Simulation summary

orthorhombic CsPdCl₃ (space group Ibam) by r²SCAN + SOC (remark: The undoped crystal's own electrons and holes change the coefficient by 10 μV/K or more up to 10¹⁸ per cm³ at 900 K, and the second set's often at heavier doping and lower temperature too. Those values hang on the gap, and on giving electrons and holes the same relaxation time. r2SCAN usually makes a gap too narrow. HSE06 gives these bands a gap of 3.05 eV; The holes are so heavy that they may hop rather than move in bands, which the calculation assumes) -> intrinsic carrier concentration at 900 K 5.8e+16 per cm³
hexagonal CaIn₂P₂ (space group P6₃/mmc) by HSE06 + SOC -> intrinsic carrier concentration at 600 K 5.1e+14 per cm³, intrinsic carrier concentration at 900 K 4.1e+16 per cm³
monoclinic Cu₂CdSnSe₂S₂ (space group C2) by r²SCAN + SOC (remark: The undoped crystal's own electrons and holes change the coefficient by 10 μV/K or more up to 10¹⁹ per cm³ at 300 K, up to 10²⁰ at 600 K and up to 10²⁰ at 900 K, and the second set's often at heavier doping and lower temperature too. Those values, of which some even have their sign reversed, hang on the gap, and on giving electrons and holes the same relaxation time. r2SCAN usually makes a gap too narrow. HSE06 gives these bands a gap of 0.83 eV) -> intrinsic carrier concentration at room temperature 3.1e+17 per cm³, intrinsic carrier concentration at 600 K 3.4e+18 per cm³, intrinsic carrier concentration at 900 K 1.2e+19 per cm³
tetragonal ordered Mg₀.₅Hg₀.₂₅Zn₀.₂₅Se (space group I-42m) by r²SCAN + SOC -> intrinsic carrier concentration at 900 K 2.3e+15 per cm³
AgAu3S2 (space group R-3m) by r²SCAN + SOC -> intrinsic carrier concentration at 900 K 5.5e+15 per cm³
orthorhombic Sr₃Al₂Sn₂ (space group Immm) by r²SCAN + SOC (remark: The undoped crystal's own electrons and holes change the coefficient by 10 μV/K or more up to 10²¹ per cm³ at 300 K, up to 10²¹ at 600 K and up to 10²¹ at 900 K, and the second set's often at heavier doping and lower temperature too. Those values, of which some even have their sign reversed, hang on the overlap, and on giving electrons and holes the same relaxation time. r2SCAN can close a real gap. HSE06 gives these bands no gap) -> intrinsic carrier concentration at room temperature 1.8e+21 per cm³, intrinsic carrier concentration at 600 K 1.8e+21 per cm³, intrinsic carrier concentration at 900 K 1.9e+21 per cm³
PbSe (space group P63mc) by HSE06 + SOC -> intrinsic carrier concentration at room temperature 5.1e+17 per cm³, intrinsic carrier concentration at 600 K 4.7e+18 per cm³, intrinsic carrier concentration at 900 K 1.6e+19 per cm³
chalcopyrite ZnGeAs₂ by HSE06 + SOC -> intrinsic carrier concentration at 600 K 5.3e+14 per cm³, intrinsic carrier concentration at 900 K 3.6e+16 per cm³
rhombohedral Bi₃ScS₆ (space group R-3) by r²SCAN + SOC (remark: The undoped crystal's own electrons and holes change the coefficient by 10 μV/K or more up to 10¹⁸ per cm³ at 900 K, and the second set's often at heavier doping and lower temperature too. Those values hang on the gap, and on giving electrons and holes the same relaxation time. r2SCAN usually makes a gap too narrow. HSE06 gives these bands a gap of 1.78 eV) -> intrinsic carrier concentration at 900 K 8.6e+16 per cm³
rock-salt LuN by r²SCAN + SOC (remark: The undoped crystal's own electrons and holes change the coefficient by 10 μV/K or more up to 10¹⁹ per cm³ at 300 K, up to 10²⁰ at 600 K and up to 10²⁰ at 900 K, and the second set's often at heavier doping and lower temperature too. Those values, of which some even have their sign reversed, hang on the gap, and on giving electrons and holes the same relaxation time. r2SCAN usually makes a gap too narrow) -> intrinsic carrier concentration at room temperature 6.5e+17 per cm³, intrinsic carrier concentration at 600 K 9e+18 per cm³, intrinsic carrier concentration at 900 K 2.8e+19 per cm³
AgScSnS4 (space group Imma) by HSE06 + SOC -> intrinsic carrier concentration at 600 K 5.6e+15 per cm³, intrinsic carrier concentration at 900 K 2.3e+17 per cm³
tetragonal Tl₂CdSnTe₄ (space group I-42m) by HSE06 + SOC -> intrinsic carrier concentration at 600 K 5.1e+16 per cm³, intrinsic carrier concentration at 900 K 9.8e+17 per cm³
trigonal YCuZnAs₂ (space group P3m1) by r²SCAN + SOC (remark: The undoped crystal's own electrons and holes change the coefficient by 10 μV/K or more up to 10¹⁸ per cm³ at 300 K, up to 10¹⁹ at 600 K and up to 10²⁰ at 900 K, and the second set's often at heavier doping and lower temperature too. Those values hang on the gap, and on giving electrons and holes the same relaxation time. r2SCAN usually makes a gap too narrow. HSE06 gives these bands a gap of 0.37 eV) -> intrinsic carrier concentration at room temperature 6.6e+17 per cm³, intrinsic carrier concentration at 600 K 8.4e+18 per cm³, intrinsic carrier concentration at 900 K 3e+19 per cm³
Ba5PtSe4 (space group I4/mmm) by r²SCAN + SOC (remark: The undoped crystal's own electrons and holes change the coefficient by 10 μV/K or more up to 10¹⁸ per cm³ at 900 K, and the second set's often at heavier doping and lower temperature too. Those values hang on the gap, and on giving electrons and holes the same relaxation time. r2SCAN usually makes a gap too narrow. HSE06 gives these bands a gap of 1.75 eV) -> intrinsic carrier concentration at 900 K 3.6e+16 per cm³
rhombohedral YAg₃Se₃ (space group R-3) by HSE06 + SOC -> intrinsic carrier concentration at 900 K 3e+15 per cm³
tetragonal CaAg₂SiTe₄ (space group I-42m) by r²SCAN + SOC -> intrinsic carrier concentration at 900 K 1.7e+16 per cm³
BaGaSnH (space group P3m1) by HSE06 + SOC -> intrinsic carrier concentration at 600 K 1.4e+16 per cm³, intrinsic carrier concentration at 900 K 3.6e+17 per cm³
orthorhombic Cu₃TaTe₂Se₂ (space group Cmm2) by HSE06 + SOC -> intrinsic carrier concentration at 900 K 2.2e+15 per cm³
B2AsP (space group I-42d) by HSE06 + SOC -> intrinsic carrier concentration at 900 K 8.8e+14 per cm³
monoclinic Ag₃BiCd₂O₆ (space group C2/m) by HSE06 + SOC -> intrinsic carrier concentration at 600 K 7.6e+16 per cm³, intrinsic carrier concentration at 900 K 1.5e+18 per cm³
monoclinic AgAuTeSe₃ (space group P2₁/m) by HSE06 + SOC -> intrinsic carrier concentration at room temperature 3.2e+16 per cm³, intrinsic carrier concentration at 600 K 1.5e+18 per cm³, intrinsic carrier concentration at 900 K 8e+18 per cm³
montroydite (HgO) (space group Pnma) by r²SCAN + SOC -> intrinsic carrier concentration at 900 K 4.2e+16 per cm³
Cu2O (space group Pn-3m) by r²SCAN + SOC (remark: The undoped crystal's own electrons and holes change the coefficient by 10 μV/K or more up to 10¹⁸ per cm³ at 600 K and up to 10¹⁹ at 900 K, and the second set's often at heavier doping and lower temperature too. Those values, of which some even have their sign reversed, hang on the gap, and on giving electrons and holes the same relaxation time. r2SCAN usually makes a gap too narrow. HSE06 gives these bands a gap of 1.92 eV) -> intrinsic carrier concentration at 600 K 1e+17 per cm³, intrinsic carrier concentration at 900 K 2.3e+18 per cm³
monoclinic ordered CuInTe₁.₅S₀.₅ (space group C2) by r²SCAN + SOC (remark: The undoped crystal's own electrons and holes change the coefficient by 10 μV/K or more up to 10¹⁸ per cm³ at 600 K and up to 10¹⁹ at 900 K, and the second set's often at heavier doping and lower temperature too. Those values, of which some even have their sign reversed, hang on the gap, and on giving electrons and holes the same relaxation time. r2SCAN usually makes a gap too narrow. HSE06 gives these bands a gap of 0.85 eV) -> intrinsic carrier concentration at room temperature 4.4e+15 per cm³, intrinsic carrier concentration at 600 K 3.7e+17 per cm³, intrinsic carrier concentration at 900 K 2.6e+18 per cm³
rhombohedral CuScTe₂ (space group R3m) by r²SCAN + SOC (remark: The undoped crystal's own electrons and holes change the coefficient by 10 μV/K or more up to 10¹⁹ per cm³ at 300 K, up to 10²⁰ at 600 K and up to 10²⁰ at 900 K, and the second set's often at heavier doping and lower temperature too. Those values, of which some even have their sign reversed, hang on the overlap, and on giving electrons and holes the same relaxation time. r2SCAN can close a real gap. HSE06 gives these bands a gap of 0.40 eV) -> intrinsic carrier concentration at room temperature 1.7e+19 per cm³, intrinsic carrier concentration at 600 K 5e+19 per cm³, intrinsic carrier concentration at 900 K 9.9e+19 per cm³
orthorhombic La₂OTe₂ (space group Ibam) by r²SCAN + SOC (remark: The undoped crystal's own electrons and holes change the coefficient by 10 μV/K or more up to 10¹⁸ per cm³ at 600 K and up to 10¹⁹ at 900 K, and the second set's often at heavier doping and lower temperature too. Those values, of which some even have their sign reversed, hang on the gap, and on giving electrons and holes the same relaxation time. r2SCAN usually makes a gap too narrow. HSE06 gives these bands a gap of 0.59 eV) -> intrinsic carrier concentration at room temperature 4.9e+15 per cm³, intrinsic carrier concentration at 600 K 5.9e+17 per cm³, intrinsic carrier concentration at 900 K 4.1e+18 per cm³
tetragonal AgBiCr₂O₈ (space group I-4) by r²SCAN + SOC (remark: The undoped crystal's own electrons and holes change the coefficient by 10 μV/K or more up to 10¹⁹ per cm³ at 900 K, and the second set's often at heavier doping and lower temperature too. Those values hang on the gap, and on giving electrons and holes the same relaxation time. r2SCAN usually makes a gap too narrow. HSE06 gives these bands a gap of 2.28 eV; The holes are so heavy that they may hop rather than move in bands, which the calculation assumes) -> intrinsic carrier concentration at 900 K 3.7e+17 per cm³
Ba2ScTaS6 (space group P21/c) by HSE06 + SOC -> intrinsic carrier concentration at 900 K 2.6e+16 per cm³
Sn2Te5 (space group C2/m) by HSE06 + SOC -> intrinsic carrier concentration at room temperature 5.8e+15 per cm³, intrinsic carrier concentration at 600 K 4.1e+17 per cm³, intrinsic carrier concentration at 900 K 3e+18 per cm³
CuAu-ordered CuInS₂ (space group P-4m2) by r²SCAN + SOC (remark: The undoped crystal's own electrons and holes change the coefficient by 10 μV/K or more up to 10¹⁹ per cm³ at 600 K and up to 10²⁰ at 900 K, and the second set's often at heavier doping and lower temperature too. Those values, of which some even have their sign reversed, hang on the gap, and on giving electrons and holes the same relaxation time. r2SCAN usually makes a gap too narrow. HSE06 gives these bands a gap of 1.12 eV) -> intrinsic carrier concentration at room temperature 1.7e+16 per cm³, intrinsic carrier concentration at 600 K 1.1e+18 per cm³, intrinsic carrier concentration at 900 K 6.1e+18 per cm³
rhombohedral ordered ZnTe₀.₂₅Se₀.₇₅ (space group R3m) by HSE06 + SOC -> intrinsic carrier concentration at 900 K 7e+15 per cm³
monoclinic Ag₃SiP₇ (space group P2₁/m) by r²SCAN + SOC (remark: The undoped crystal's own electrons and holes change the coefficient by 10 μV/K or more up to 10¹⁸ per cm³ at 600 K and up to 10¹⁹ at 900 K, and the second set's often at heavier doping and lower temperature too. Those values hang on the gap, and on giving electrons and holes the same relaxation time. r2SCAN usually makes a gap too narrow. HSE06 gives these bands a gap of 0.96 eV) -> intrinsic carrier concentration at room temperature 2.4e+14 per cm³, intrinsic carrier concentration at 600 K 2.4e+17 per cm³, intrinsic carrier concentration at 900 K 3.4e+18 per cm³